Simulation summary

We ran rev-vdW-DF2 on Ta ad-cluster of 3 atoms on a freestanding MoS$_2$ sheet one layer thick, lacking one in 16 of its top S atoms (lowest-energy geometry found, no chemical reaction with the support) (remark: the same calculation in r2SCAN+rVV10 missed its lab check; each separated part has a vacancy of its own; rests on an intact structure that is metastable against reacting with the surface; the flat form isn't level) and found that its average adatom–adatom binding energy per atom of the cluster, isolated-adatom reference (positive = attractive) is -0.33 eV. We ran RPBE on a 6-atom Au cluster on bare θ-TaN(0001), ending in Ta (lowest form found, unreacted with the surface) (remark: the same calculation in r2SCAN+rVV10 missed its lab check; a larger cell may hold a lower, longer shape) and found that its average adatom–adatom binding energy per atom of the cluster, isolated-adatom reference (positive = attractive) is -0.19 eV, its energy cost of splitting off one atom as an isolated adatom is -0.28 eV, its ΔE per atom relative to bulk metal is -0.98 eV, its E$_b$ = (E$_{slab}$ + n E$_{atom}$ − E$_{cluster}$/slab)/n is 3.43 eV, its fragmentation energy into adsorbed clusters of 4 and 2 atoms is -0.44 eV and its fragmentation energy into adsorbed clusters of 3 and 3 atoms is -0.57 eV. We ran r²SCAN+rVV10 on 4-atom Co cluster on the clean buckled-dimer Si(100)-p(2×2) surface (lowest-energy geometry found, no chemical reaction with the support) (remark: this method missed its lab check; an atom lies within the surface; rests on an intact structure that is metastable against reacting with the surface; its magnetic state differs between methods; the flat form isn't level) and found that its average adatom–adatom binding energy per atom of the cluster, isolated-adatom reference (positive = attractive) is 0.34 eV, its energy cost of splitting off one atom as an isolated adatom is 1.21 eV, its E$_b$ = (E$_{slab}$ + n E$_{atom}$ − E$_{cluster}$/slab)/n is 4.19 eV and its fragmentation energy into adsorbed clusters of 2 and 2 atoms is 1.39 eV. When the TiN(100)-supported Au_4 cluster (bare support) (lowest-energy geometry found, no chemical reaction with the support) is calculated with r²SCAN+rVV10 (remark: this method missed its lab check; a larger cell may hold a lower, longer shape; the program warned about an electronic state), the average adatom–adatom binding energy per atom of the cluster, isolated-adatom reference (positive = attractive) is 0.24 eV and the energy cost of splitting off one atom as an isolated adatom is 0.62 eV. When Sb_6 cluster on low-cristobalite SiO$_2$(101) with 4.9 single silanol groups per square nanometre (lowest-energy geometry found, no chemical reaction with the support) is calculated with r²SCAN+rVV10 (remark: this method missed its lab check), the average adatom–adatom binding energy per atom of the cluster, isolated-adatom reference (positive = attractive) is 2.14 eV, the energy cost of splitting off one atom as an isolated adatom is 2.53 eV, the E$_b$ = (E$_{slab}$ + n E$_{atom}$ − E$_{cluster}$/slab)/n is 2.33 eV, the fragmentation energy into adsorbed clusters of 4 and 2 atoms is 1.20 eV and the fragmentation energy into adsorbed clusters of 3 and 3 atoms is 2.56 eV. We ran r²SCAN+rVV10 on Sn2/Cu(100) (lowest-energy geometry found, no chemical reaction with the support) (remark: this method missed its lab check) and found that its average adatom–adatom binding energy per atom of the cluster, isolated-adatom reference (positive = attractive) is 0.07 eV, its energy cost of splitting off one atom as an isolated adatom is 0.13 eV and its E$_b$ = (E$_{slab}$ + n E$_{atom}$ − E$_{cluster}$/slab)/n is 4.09 eV. When Ti3/4H-SiC(0001):H (one H on each top-layer Si) (lowest-energy isomer located, incl. any surface reaction) is calculated with r²SCAN+rVV10 (remark: this method missed its lab check; it reacts with the surface, and a lower structure may well be missing), the average adatom–adatom binding energy per atom of the cluster, isolated-adatom reference (positive = attractive) is 2.35 eV, the ΔE per atom relative to bulk metal is 1.22 eV and the E$_b$ = (E$_{slab}$ + n E$_{atom}$ − E$_{cluster}$/slab)/n is 3.66 eV. We ran DFT-PBEsol on Bi6/Ru(0001) (lowest-energy geometry found, no chemical reaction with the support) (remark: the same calculation in r2SCAN+rVV10 missed its lab check; a larger cell may hold a lower, longer shape) and found that its average adatom–adatom binding energy per atom of the cluster, isolated-adatom reference (positive = attractive) is 0.00 eV, its energy cost of splitting off one atom as an isolated adatom is -0.23 eV, its E$_b$ = (E$_{slab}$ + n E$_{atom}$ − E$_{cluster}$/slab)/n is 4.57 eV, its fragmentation energy into adsorbed clusters of 4 and 2 atoms is -0.39 eV and its fragmentation energy into adsorbed clusters of 3 and 3 atoms is -0.48 eV. When a cluster of 3 Ru atoms on a WSe$_2$ monolayer (lowest-energy geometry found, no chemical reaction with the support) is calculated with DFT-PBEsol (remark: the same calculation in r2SCAN+rVV10 missed its lab check), the average adatom–adatom binding energy per atom of the cluster, isolated-adatom reference (positive = attractive) is 1.02 eV, the ΔE per atom relative to bulk metal is 3.68 eV and the E$_b$ = (E$_{slab}$ + n E$_{atom}$ − E$_{cluster}$/slab)/n is 4.09 eV. When a cluster of 6 Rh atoms on a MoSe$_2$ monolayer (lowest-energy geometry found, no chemical reaction with the support) is calculated with HSE06+D3(BJ)//r²SCAN+rVV10 (remark: the same calculation in r2SCAN+rVV10 missed its lab check), the average adatom–adatom binding energy per atom of the cluster, isolated-adatom reference (positive = attractive) is 0.73 eV and the E$_b$ = (E$_{slab}$ + n E$_{atom}$ − E$_{cluster}$/slab)/n is 3.23 eV. When a 6-atom Cu nanocluster on the hydroxylated α-Al$_2$O$_3$(0001) surface carrying 15.3 bridging OH per nm² (lowest-energy geometry found, no chemical reaction with the support) is calculated with r²SCAN+rVV10 (remark: this method missed its lab check), the average adatom–adatom binding energy per atom of the cluster, isolated-adatom reference (positive = attractive) is 1.44 eV, the energy cost of splitting off one atom as an isolated adatom is 2.43 eV, the ΔE per atom relative to bulk metal is 1.59 eV, the E$_b$ = (E$_{slab}$ + n E$_{atom}$ − E$_{cluster}$/slab)/n is 2.54 eV, the fragmentation energy into adsorbed clusters of 4 and 2 atoms is 2.35 eV and the fragmentation energy into adsorbed clusters of 3 and 3 atoms is 3.25 eV. When Ni4/W(110) (lowest-energy geometry found, no chemical reaction with the support) is calculated with r²SCAN+rVV10 (remark: this method missed its lab check), the average adatom–adatom binding energy per atom of the cluster, isolated-adatom reference (positive = attractive) is 0.23 eV, the energy cost of splitting off one atom as an isolated adatom is 0.33 eV, the ΔE per atom relative to bulk metal is -0.10 eV, the E$_b$ = (E$_{slab}$ + n E$_{atom}$ − E$_{cluster}$/slab)/n is 4.95 eV and the fragmentation energy into adsorbed clusters of 2 and 2 atoms is 0.41 eV. When Cu_6 cluster on the clean m-HfO$_2$($\bar{1}$11) surface (lowest-energy geometry found, no chemical reaction with the support) is calculated with r²SCAN+rVV10 (remark: this method missed its lab check), the average adatom–adatom binding energy per atom of the cluster, isolated-adatom reference (positive = attractive) is 1.25 eV, the energy cost of splitting off one atom as an isolated adatom is 1.83 eV, the ΔE per atom relative to bulk metal is 1.21 eV, the E$_b$ = (E$_{slab}$ + n E$_{atom}$ − E$_{cluster}$/slab)/n is 2.92 eV, the fragmentation energy into adsorbed clusters of 4 and 2 atoms is 1.69 eV and the fragmentation energy into adsorbed clusters of 3 and 3 atoms is 2.53 eV. We ran rev-vdW-DF2 on the AlN(10$\bar{1}$0)-supported Pt_4 cluster (bare support) (lowest-energy geometry found, no chemical reaction with the support) (remark: the same calculation in r2SCAN+rVV10 missed its lab check; a larger cell may hold a lower, longer shape) and found that its average adatom–adatom binding energy per atom of the cluster, isolated-adatom reference (positive = attractive) is 0.65 eV, its energy cost of splitting off one atom as an isolated adatom is 1.18 eV, its ΔE per atom relative to bulk metal is 1.04 eV and its fragmentation energy into adsorbed clusters of 2 and 2 atoms is 1.79 eV. When In4/Al(111) (lowest-energy geometry found, no chemical reaction with the support) is calculated with RPBE (remark: the same calculation in r2SCAN+rVV10 missed its lab check; a larger cell may hold a lower, longer shape), the average adatom–adatom binding energy per atom of the cluster, isolated-adatom reference (positive = attractive) is 0.11 eV, the energy cost of splitting off one atom as an isolated adatom is 0.19 eV, the E$_b$ = (E$_{slab}$ + n E$_{atom}$ − E$_{cluster}$/slab)/n is 2.03 eV and the fragmentation energy into adsorbed clusters of 2 and 2 atoms is 0.26 eV. We ran rev-vdW-DF2 on a 3-atom aluminum cluster supported on bare β-Si$_3$N$_4$(0001) (lowest-energy geometry found, no chemical reaction with the support) (remark: the same calculation in r2SCAN+rVV10 missed its lab check; the surface is metastable, as it has a lower form) and found that its average adatom–adatom binding energy per atom of the cluster, isolated-adatom reference (positive = attractive) is -0.09 eV, its energy cost of splitting off one atom as an isolated adatom is 0.40 eV, its ΔE per atom relative to bulk metal is -1.05 eV and its E$_b$ = (E$_{slab}$ + n E$_{atom}$ − E$_{cluster}$/slab)/n is 4.40 eV. When a 4-atom molybdenum cluster supported on bare β-Mo$_2$N(001) (lowest-energy geometry found, no chemical reaction with the support) is calculated with RPBE (remark: the same calculation in r2SCAN+rVV10 missed its lab check), the average adatom–adatom binding energy per atom of the cluster, isolated-adatom reference (positive = attractive) is 0.94 eV, the ΔE per atom relative to bulk metal is 1.43 eV and the E$_b$ = (E$_{slab}$ + n E$_{atom}$ − E$_{cluster}$/slab)/n is 4.22 eV. When an adsorbed cobalt cluster of 4 atoms on graphene (lowest-energy geometry found, no chemical reaction with the support) is calculated with rev-vdW-DF2 (remark: the same calculation in r2SCAN+rVV10 missed its lab check), the average adatom–adatom binding energy per atom of the cluster, isolated-adatom reference (positive = attractive) is 1.47 eV, the energy cost of splitting off one atom as an isolated adatom is 2.16 eV, the ΔE per atom relative to bulk metal is 2.54 eV, the E$_b$ = (E$_{slab}$ + n E$_{atom}$ − E$_{cluster}$/slab)/n is 2.63 eV and the fragmentation energy into adsorbed clusters of 2 and 2 atoms is 2.35 eV.